r2SCAN+rVV10//rev-vdW-DF2 gives the reaction Co(EtCp)2* → Co(EtCp)* + (EtCp)* on Si-terminated CoSi2(111) precovered with 2.7 N(CH3)2 per nm² (supercell area of 1.49 nm²) (remark: the same calculation in rev-vdW-DF2 missed its lab check on clean surfaces' barriers; the clean surface's value is doubtful) a TS energy shift, covered minus clean surface, gas-referenced of 0.88 eV. r2SCAN+rVV10//rev-vdW-DF2 gives adsorbed Ru(acac)2(CO)₂ → adsorbed Ru(acac)(CO)₂ + adsorbed acac on Ru(101̄5) pre-covered by Si at 5.9 nm⁻² (1.69 nm² cell, acac: acetylacetonate) (remark: the same calculation in rev-vdW-DF2 missed its lab check on clean surfaces' barriers; the clean surface was searched harder than the layer; DFT didn't follow the whole path; the clean surface's value is doubtful; it binds differently on the clean surface) a TS energy shift, covered minus clean surface, gas-referenced of 2.60 eV. optB88-vdW//rev-vdW-DF2 predicts that the reaction HCOOH* → HCO* + OH* on Ir(211) precovered with 1.6 hfac per nm² (1.82 nm² cell, hfac: hexafluoroacetylacetonate) (remark: the same calculation in rev-vdW-DF2 missed its lab check on clean surfaces' barriers; the barrier may be too high, as the path starts above the reactants' lowest state; the clean surface's cell may differ in width) has a TS energy shift, covered minus clean surface, gas-referenced of 0.17 eV. r2SCAN+rVV10//rev-vdW-DF2 gives HCHO(a) → HCO(a) + H(a) on Rh(111) precovered with 1.3 hexafluoroacetylacetonato ligands/nm² (1.57 nm² cell, hfac: hexafluoroacetylacetonate) (remark: the same calculation in rev-vdW-DF2 missed its lab check on clean surfaces' barriers; the slab's lower magnetic state isn't used; the clean surface's cell may differ in width) a TS energy shift, covered minus clean surface, gas-referenced of -0.05 eV. r2SCAN+rVV10//rev-vdW-DF2 predicts that the dissociation of adsorbed HCOOH into adsorbed CHOH and O on (CH₃)₃CN-precovered Mo(110) (2.9 (CH₃)₃CN per nm²) (supercell area of 1.75 nm²) (remark: the same calculation in rev-vdW-DF2 missed its lab check on clean surfaces' barriers; the clean surface's cell may differ in width) has a TS energy shift, covered minus clean surface, gas-referenced of 0.39 eV. optB88-vdW//rev-vdW-DF2 gives the SiH₃N(CH₃)₂* → SiH₂N(CH₃)₂* + H* reaction on dmap-precovered (1.9 dmap/nm²) NiSi(111) with Ni/Si termination (1.54 nm² cell, dmap: 1-dimethylamino-2-propoxide) (remark: the same calculation in rev-vdW-DF2 missed its lab check on clean surfaces' barriers; the layer has a lower arrangement that the search missed; it binds differently on the clean surface; the clean surface's cell may differ in width; the clean surface's value is doubtful) a TS energy shift, covered minus clean surface, gas-referenced of 0.21 eV. optB88-vdW//rev-vdW-DF2 predicts that the reaction SiH2Cl2* → SiHCl2* + H* on Si-terminated Mo3Si(110) precovered with 8.9 Si per nm² (1.35 nm² cell) (remark: the same calculation in rev-vdW-DF2 missed its lab check on clean surfaces' barriers; it binds differently on the clean surface) has a TS energy shift, covered minus clean surface, gas-referenced of 1.12 eV. r2SCAN+rVV10//rev-vdW-DF2 gives the reaction SiH3CH3* → CH3* + SiH3* on Si-terminated NiSi2(111) precovered with 15.6 Si per nm² (1.15 nm² cell) (remark: the same calculation in rev-vdW-DF2 missed its lab check on clean surfaces' barriers; it binds differently on the clean surface) a TS energy shift, covered minus clean surface, gas-referenced of 0.32 eV.